At the scalar-relativistic r2SCAN level, an isolated pair of neutral N and S atoms (lowest electronic state found, positive if the S end is positive) shows a dipole moment with the atoms 0.1 Å apart of 3.79 D, a dipole moment with the atoms 0.125 Å apart of 3.64 D, a dipole moment with the atoms 0.15 Å apart of 3.53 D, a dipole moment with the atoms 0.2 Å apart of -3.80 D, a dipole moment with the atoms 0.25 Å apart of -3.99 D and a dipole moment with the atoms 0.3 Å apart of -4.12 D. At the scalar-relativistic r2SCAN level, an isolated neutral Br–Cd atom pair (lowest electronic state found, positive if the Cd end is positive) shows a dipole moment with the atoms 1.3 Å apart of -0.61 D, a dipole moment with the atoms 1.4 Å apart of -0.44 D, a dipole moment with the atoms 1.5 Å apart of -0.26 D, a dipole moment with the atoms 1.6 Å apart of -0.06 D, a dipole moment with the atoms 1.8 Å apart of 0.43 D and a dipole moment with the atoms 2 Å apart of 1.10 D. At the PBE0-D3(BJ) level, gaseous Ga(CH2SiMe3)Cl2 shows an electric dipole moment of 3.52 D, a HOMO level of -8.29 eV, a computed E_gap (HOMO-LUMO) of 7.17 eV, an E_ZPE of 368.4 kJ/mol, a S°_298 of 503 J/(mol K) and a strongest infrared absorption peak, harmonic wavenumber of 868 cm^-1. At the scalar-relativistic r2SCAN level, an isolated neutral He–Br atom pair (lowest electronic state found, positive if the Br end is positive) shows a dipole moment with the atoms 0.3 Å apart of 2.71 D, a dipole moment with the atoms 0.35 Å apart of 3.02 D, a dipole moment with the atoms 0.4 Å apart of 3.46 D, a dipole moment with the atoms 0.45 Å apart of 3.75 D, a dipole moment with the atoms 0.5 Å apart of 3.75 D and a dipole moment with the atoms 0.6 Å apart of 3.39 D. At the scalar-relativistic r2SCAN level, an isolated neutral P–Se atom pair (lowest electronic state found, positive if the Se end is positive) shows a dipole moment with the atoms 0.2 Å apart of -0.12 D, a dipole moment with the atoms 0.25 Å apart of -0.29 D, a dipole moment with the atoms 0.3 Å apart of -3.90 D, a dipole moment with the atoms 0.35 Å apart of -0.90 D, a dipole moment with the atoms 0.4 Å apart of -1.08 D and a dipole moment with the atoms 0.45 Å apart of -1.10 D. At the PBE0-D3(BJ) level, gaseous MoCp(CO)2(NO) shows an electric dipole moment of 3.78 D, a HOMO level of -6.37 eV, a computed E_gap (HOMO-LUMO) of 4.58 eV, an E_ZPE of 288.8 kJ/mol, a S°_298 of 442 J/(mol K) and a strongest infrared absorption peak, harmonic wavenumber of 1830 cm^-1. At the ωB97M-V without VV10//ωB97X-D3(BJ) level, gaseous Pd(PF3)3 (name: tris(trifluorophosphine)palladium) shows a μ of 0.06 D. At the ωB97X-D3(BJ) level, gaseous Mo(N(CH3)2)Cl3 shows a dipole moment μ of 5.35 D. At the PBE0-D3(BJ) level, gaseous NbOCl3 shows an electric dipole moment of 1.05 D, a HOMO level of -9.84 eV, a computed E_gap (HOMO-LUMO) of 6.52 eV, an E_ZPE of 18.8 kJ/mol, a S°_298 of 355 J/(mol K) and a strongest infrared absorption peak, harmonic wavenumber of 450 cm^-1. At the PBE0-D3(BJ) level, gaseous AlH2(NEt2) shows an electric dipole moment of 1.15 D, a HOMO level of -6.45 eV, a computed E_gap (HOMO-LUMO) of 5.61 eV, an E_ZPE of 401.5 kJ/mol, a S°_298 of 375 J/(mol K) and a strongest infrared absorption peak, harmonic wavenumber of 1924 cm^-1. At the scalar-relativistic r2SCAN level, an isolated neutral Ge–Y atom pair (lowest electronic state found, positive if the Y end is positive) shows a dipole moment with the atoms 1.3 Å apart of 1.71 D, a dipole moment with the atoms 1.4 Å apart of 1.87 D, a dipole moment with the atoms 1.5 Å apart of 1.87 D, a dipole moment with the atoms 1.6 Å apart of 1.61 D, a dipole moment with the atoms 1.8 Å apart of 2.06 D and a dipole moment with the atoms 2 Å apart of 3.96 D. According to ωB97X-D3(BJ), gaseous Al(CH3CH(CH3)O)(N(SiH3)2)(CH3) has a dipole moment μ of 2.35 D.